| Compound | Symmetry | System | Method | Remark | Result |
|---|---|---|---|---|---|
| H/Si(001)-(2×1) with one subsurface C atom under the active site | - | reaction GeH4(g) + H* → GeH3* + H2(g) (exchange with a surface group; the molecule's Ge atom gives one of its own H atoms to the leaving group, and takes the surface's) at a surface Si atom, 2.36 nm² slab cell | r2SCAN+rVV10 | - | length of the new Ge-Si bond in the product 2.38 Å; length of the new Ge-H bond in the product 1.53 Å |
| bare Co(0001) | - | MoO2Cl2 adsorbed on a full inhibitor layer of ethanol (bound by EtOH → C2H5O* + ½ H2; 5.4 per nm²), less one molecule per cell,, 1.47 nm² cell | transition-state theory on r2SCAN+rVV10 | not checked against measurements; the reference layer relaxed to a lower form; with estimated vibrations | Arrhenius activation energy of molecular desorption (400 °C) 2.37 eV; log10 of the prefactor of molecular desorption in s⁻¹ (400 °C) 17.2; log10 of the rate constant of molecular desorption in s⁻¹ (250 °C) -5.6; log10 of the rate constant of molecular desorption in s⁻¹ (400 °C) -0.5; log10 of the rate constant of molecular desorption in s⁻¹ (550 °C) 2.7 |
| C diffusion into the Rh(110) surface | - | carbon coverage 1.6 nm⁻², from the most favorable site on the surface to the most favorable one at most 2.15 Å beneath it | rev-vdW-DF2 | - | overall barrier (without zero-point energy) 0.89 eV; zero-point correction to the barrier -0.02 eV; rate prefactor (300 °C) 7.3e+12 s⁻¹ |
| gas-phase dissociation SiMe(NH2)2 → Si(NH2)2 + CH3 | - | - | ωB97M-V//ωB97X-D3(BJ) | not checked against measurements | bond dissociation energy at 0 K 1.52 eV |
| non-crystalline Ga-Zn oxide of metal composition Ga:Zn = 2:1 | - | O atom (neighbours Ga at 1.81 Å (which has 4 O), Ga at 1.85 Å (4 O), Zn at 1.93 Å (4 O)), pristine, quenched model 1 | HSE06 ΔSCF on r2SCAN geometries | not checked against measurements; a learned potential made the glass | core-level O 1s binding-energy shift (relative to its element's mean in the defect-free film) 0.25 eV |
| tantalum nitride TaN | P-6m2 | vacancy-mediated cobalt diffusion, substituting for Ta, as a complex with a vacant Ta site | r²SCAN | this method missed its lab check | activation energy of diffusion at a fixed vacancy concentration 2.33 eV |
| isolated system of one neutral sulfur atom and one neutral barium atom | - | b = 0 trajectory on the lowest electronic state found, as a function of relative translational energy | scalar-relativistic r2SCAN | not checked against measurements | distance of closest approach (at 1 eV) 1.873 Å; distance of closest approach (at 3 eV) 1.808 Å; distance of closest approach (at 10 eV) 1.652 Å; distance of closest approach (at 30 eV) 1.428 Å; distance of closest approach (at 100 eV) 1.135 Å; distance of closest approach (at 300 eV) 0.844 Å |
| H-terminated Si(100)-(2×1), one H per dimer atom, after substituting Br for 6.8 H per nm² | - | lateral cell area of 1.18 nm² | HSE06//r2SCAN+rVV10 | r2SCAN+rVV10 missed its lab check on level shifts | shift of the vacuum level from the unmodified surface (against the potential deep in the slab) 0.91 eV |
| oxygen vacancy with incorporated fluorine near the interface between amorphous HfO2 and the amorphous InGa3Zn2O8 beneath it | - | distance from interface 1 into the amorphous HfO2: 1.0 Å | r²SCAN | one site in one model; includes a wider rearrangement of the stack; a lower structure may be missing; not checked against measurements | passivation reaction energy (negative if exothermic) exchanging atoms with F2 molecules (Fermi level at mid-gap of amorphous InGa3Zn2O8) -3.24 eV; passivation reaction energy (negative if exothermic) from HF, releasing 1/2 H2 (Fermi level at mid-gap of amorphous InGa3Zn2O8) -0.42 eV |
| TiN(001)/a-Al2O3/TiN(001) MIM structure with 5.2 added oxygen atoms per nm² | - | O atom (bonded to 5 Ti at 2.06 to 2.27 Å; 0.1 Å from the defect's centre; in the electrode's outer plane) at an N vacancy (in the electrode's outer plane) in a stack | PBEsol ΔSCF on r2SCAN geometries | atoms' shifts narrowly missed their lab check; one small model of the interface; the stack has a lower, rebuilt form; includes a wider rearrangement of the stack; atoms move off their sites; the shift's zero is unsure by a few tenths of an eV | core-level O 1s binding-energy shift (relative to the mean line 3 to 5.5 Å from the metal in the amorphous Al2O3 without the defect) -0.14 eV; initial-state part of the O 1s shift (relative to the mean line 3 to 5.5 Å from the metal in the amorphous Al2O3 without the defect) 1.64 eV; final-state (screening) part of the O 1s shift (relative to the mean line 3 to 5.5 Å from the metal in the amorphous Al2O3 without the defect) -1.78 eV |
| the aqueous cleavage of the Ga-P bond of GaCl2(H2O)-PH2 (a cluster model of GaP) by H3PO4 | - | 3 further explicit waters, etchant at 1 mol/L, a path on which the metal first binds the new group | PBE0-D3(BJ)/SMD//B3LYP-D4 | this method missed its lab check; includes the metal's uptake of water; the metal may hold too few waters | Gibbs energy of the reactant complex relative to the separated reactants (25 °C) -3.1 kJ/mol; Gibbs energy of the first transition state relative to the separated reactants (Ga-O forms, 25 °C) 37.4 kJ/mol; Gibbs energy of the first intermediate relative to the separated reactants (with the bond whole and a new group other than water on the metal, 25 °C) -26.2 kJ/mol; Gibbs energy of the second transition state relative to the separated reactants (2 H transfers, 25 °C) 14.2 kJ/mol; Gibbs energy of the second intermediate relative to the separated reactants (with the bond whole and a new group other than water on the metal, 25 °C) -12.4 kJ/mol; Gibbs energy of the third transition state relative to the separated reactants (Ga-P breaks, 25 °C) 6.7 kJ/mol |
| reduced-density amorphous InGaZnO4 (ρ = 5.24 g cm⁻³) | - | O atom (bonded to 1 In, 1 Ga and 1 Zn at 1.85 to 2.12 Å), pristine, quenched model 5 | LAK on r2SCAN geometries | such values missed their lab check; a learned potential made the glass | quadrupole coupling C_Q of ¹⁷O 5.23 MHz |
| gas-phase ion-pair formation e⁻ + Hf(NH2)(NMe2)2 → Hf(NH2)(NMe2)⁺ + NMe2⁻ + e⁻ | - | - | B2GP-PLYP-D3(BJ)//ωB97X-D3(BJ) | not checked against measurements | thermochemical threshold energy at 0 K 9.34 eV |
| bare W(110) | - | reaction CoCp(CO)2 → C7H4CoO2* + H* (by C-H scission; CoCp(CO)2 = dicarbonyl(cyclopentadienyl)cobalt), 1.13 nm² cell | r2SCAN+rVV10 | this method missed its lab check on barriers | transition-state energy (relative to the separated reactants) -4.19 eV |
| gas-phase abstraction from MoOF4 by CH3 to form MoOF3 and CH3F | - | - | CCSD(T)//ωB97X-D3(BJ) | the same calculation in ωB97M-V missed its lab check on activation energies; its basis overbinds saddles with such heavy atoms, so the barrier is probably too low | activation enthalpy at 298 K (from separated reactants, doublet path) 68.0 kJ/mol |
| amorphous Si3N4 film surface with NH2 and NH site densities of 4.3 and 4.3 nm⁻², respectively | - | (cyclopentadienyl)tris(dimethylamido)hafnium adsorbed on a full inhibitor layer of butanoic acid (bound by nPrCOOH + NH2* → C4H7O2* + NH3; 4.3 per nm²), lateral cell area: 1.16 nm² | r2SCAN+rVV10 | one patch of a glass that a learned potential made; the slab has a lower form | shortest distance from the molecule's H to an inhibitor's H 2.11 Å; height of the precursor's Hf above the undisturbed layer's top heavy atom 1.7 Å; net Bader charge of the adsorbed molecule 0.03 e |
| monoclinic HfO2 | - | C(O)-H(i) pair, O site, CN = 3 (Hf), d_avg = 2.08 Å, M = 0 μB (q = +1), 1 μB (q = 0) | HSE06 | it has rearranged away from the named sites; a lower electronic state was found; one charge is never the lowest (negative U); other motions may carry the capture; the carrier changes its orbital on the way; one vibration describes it poorly; the host also self-traps holes; from an extrapolated curve; such barriers missed their lab check, and real ones can be far lower | Marcus capture barrier (hole capture at charge 0) 0.01 eV |
| gas-phase dissociation SnHMe3 → SnHMe2 + CH3 | - | - | ωB97M-V//ωB97X-D3(BJ) | not checked against measurements | bond dissociation energy at 0 K 2.96 eV |
| Cu | Fm-3m | solute Mo on the (111) surface, unreconstructed vicinal (557) surface, A-type steps, terrace width 12.4 Å, one Mo per 7.6 Å of step length, relative to Mo substituting for a surface Cu atom at the terrace center | RPBE on rescaled PBEsol geometries | not checked against measurements; relaxed with another moment than this method's | site energy (in place of a step-edge Cu atom) 0.35 eV; site energy (in place of a top-layer Cu atom at the step's foot) -0.19 eV; site energy (attached to the step as an adatom, with the extra Cu atom at the bulk's energy) 0.77 eV; site energy (as an adatom on the terrace, with the extra Cu atom at the bulk's energy) 1.49 eV |
| amorphous Al2O3 with 7.2 F per nm² | - | C atom (bonded to H and 3 F) of intact adsorbed CHF3, coverage 0.90 per nm² | HSE06 ΔSCF on r2SCAN+rVV10 geometries | its lab check passed, but had no case like this; one small patch, and a learned potential made the glass; the surface is metastable, as it has a lower form; less sure, as electrons probably drifted into a level that the hole pulls down | core-level C 1s binding energy (from the vacuum level of the adsorbate-free surface, calibrated to one measured line) 299.57 eV |
| fluorosilicate glass (SiOF) with 7% F (modelled as Si36F8O68) | - | one Xe atom, at one cell's bottleneck, centred 2.28 Å from the nearest atom of the undisturbed glass, closest contact Xe to O 3.02 Å | transition-state theory on r2SCAN+rVV10 | not checked against measurements; the glass is a bond-switching model; uncertain by an order of magnitude or more; a real film may be far more permeable | log10 of the permeability in mol/(m s Pa) (that cell's, dilute gas, 25 °C) -29.2; log10 of the permeability in mol/(m s Pa) (that cell's, dilute gas, 200 °C) -23.6; log10 of the permeability in mol/(m s Pa) (that cell's, dilute gas, 400 °C) -20.8; log10 of the permeability in mol/(m s Pa) (that cell's, dilute gas, 900 °C) -17.9 |
| Al2SiO5 in non-crystalline form | - | reaction Al-O + HF → Al-F + H-O of one molecule with one Al-O bond, at one 1.8 Å bond picked as typical, with the attacked Al bonded to 4 O, and the leaving O to 1 Si and 2 Al at angles of 92° and 138° to the bond, with the molecule beside it, before it reacts | r2SCAN+rVV10 | a learned potential made the glass; other bonds change too | Bader charge of the attacked Al 2.50 e; Bader charge of the leaving O -1.66 e; Bader charge of the molecule's F -0.83 e; Bader charge of the transferred H 0.72 e |
| gas-phase dissociative ionization e⁻ + Sn(NMe2) → Sn + NMe2⁺ + 2 e⁻ | - | - | PBE0-D3(BJ)//ωB97X-D3(BJ) | not checked against measurements; an atom's spin-orbit lowering may be too small; a ground state's spin is unsure; the ion is taken intact, though it has a lower isomer | thermochemical threshold energy at 0 K 11.14 eV |
| gaseous GaS | - | name: gallium monosulfide | PBE0-D3(BJ)//ωB97X-D3(BJ) | this method's mean absolute error is over its lab check's limit | adiabatic electron affinity 2.65 eV |
| O adlayer on the Al-terminated Al3Ti(110) surface | - | simulation cell of 1.4 nm² in the surface plane | r2SCAN+rVV10//rev-vdW-DF2 | not checked against measurements; lies above a mixture of thinner and denser layers in rev-vdW-DF2; may be too high, as it was run without spin | mean formation energy per adsorbate (2.1 per nm², against O2(g)) -4.42 eV; mean formation energy per adsorbate (4.3 per nm², against O2(g)) -4.34 eV; mean formation energy per adsorbate (6.4 per nm², against O2(g)) -4.34 eV |
| gaseous SiCl(CH3)3 | - | 10 Pa in 100 Pa of N2 | unimolecular rate theory on ωB97M-V//PBE0-D3(BJ) | this method missed its lab check on main-group rates; faster routes may be missing | log10 of the total one-step unimolecular decomposition rate in s⁻¹ (100 °C) -29.6; log10 of the total one-step unimolecular decomposition rate in s⁻¹ (200 °C) -20.5; log10 of the total one-step unimolecular decomposition rate in s⁻¹ (300 °C) -14.5; log10 of the total one-step unimolecular decomposition rate in s⁻¹ (400 °C) -10.3; temperature at which the total one-step unimolecular decomposition rate reaches 0.01 s⁻¹ 715 °C |
| a-InGaZnO (In:Ga:Zn = 1:1:4) | - | O atom (bonded to 2 In and 1 Zn; 2.69 Å from the defect) at an O vacancy (charge +2; the missing O was bonded to 1 In, 1 Ga and 2 Zn; nearest metals Ga at 2.0 Å, Zn at 2.1 Å, Zn at 2.6 Å, In at 2.7 Å and Zn at 3.2 Å) | HSE06 on r2SCAN geometries | such values missed their lab check; a learned potential made the glass; includes a lasting rearrangement of the glass | quadrupole coupling C_Q of ¹⁷O 5.10 MHz |
| elementary step SiHCH3* → CH3* + SiH* over silicon-terminated ZrSi2(021) indexed with c < a < b | - | - | RPBE//rev-vdW-DF2 | - | activation barrier from the adsorbed reactant 1.55 eV |
| a stack of α-In2Se3 (fourfold side down), α-In2Se3 (fourfold side up) and α-In2Se3 (fourfold side down) (bottom to top) in AbBcA CbAaC BcCaB stacking | - | sites lettered from the bottom, anions in capitals | r2SCAN+rVV10 | not checked against measurements | mean electrostatic potential at layer 2's atoms minus layer 1's (from the bottom) -12.8 mV; electron transfer upward from layer 1 to layer 2 0.69 ×10¹² cm⁻²; mean electrostatic potential at layer 3's atoms minus layer 2's (from the bottom) -12.5 mV; electron transfer upward from layer 2 to layer 3 -0.28 ×10¹² cm⁻² |
| the gas-phase reaction AgCl(PEt3) → AgCl + PEt3 | - | - | PBE0-D3(BJ) | - | Ag-P distance to the leaving ligand in the reactant 2.324 Å; total Wiberg-Mayer bond order to the leaving ligand 0.50; relaxed force constant of the bond that breaks 138 N/m; Bader charge on the leaving ligand in the reactant 0.34 e; electronic dissociation energy to unrelaxed fragments 210 kJ/mol |
| hafnium vanadium phosphide HfVP | Pnma | r²SCAN meta-GGA geometry, axes labelled c, a, b from longest to shortest | r2SCAN + Boltzmann transport with a constant mean free path | this method missed its lab check; a component's sign depends on the scattering that is assumed; the bands' parts of the mean Hall coefficient nearly cancel, so unequal scattering could change even its sign | ordinary weak-field Hall coefficient at 295 K (negative if electron-like) (field along a) 0.742 ×10⁻¹⁰ m³/C; ordinary weak-field Hall coefficient at 295 K (negative if electron-like) (field along b) 2.21 ×10⁻¹⁰ m³/C; ordinary weak-field Hall coefficient at 295 K (negative if electron-like) (field along c) -5.58 ×10⁻¹⁰ m³/C; ordinary weak-field Hall coefficient at 295 K (negative if electron-like) (averaged over directions) -0.877 ×10⁻¹⁰ m³/C |
| the aqueous cleavage of the Si-O bond of SiH(OH)2-OSiH3 (a cluster model of hydrogen silsesquioxane) by F⁻ | - | 3 further explicit waters, etchant at 1 mol/L, associative path | ωB97M-V/C-PCM//B3LYP-D4 | this method missed its lab check | Gibbs energy of the reactant complex relative to the separated reactants (25 °C) 9.4 kJ/mol; Gibbs energy of the first transition state relative to the separated reactants (Si-F forms, 25 °C) 30.3 kJ/mol; Gibbs energy of the intermediate relative to the separated reactants (adduct, 25 °C) 16.8 kJ/mol; Gibbs energy of the second transition state relative to the separated reactants (Si-O breaks, 25 °C) 48.0 kJ/mol; Gibbs energy of the product complex relative to the separated reactants (25 °C) 29.0 kJ/mol |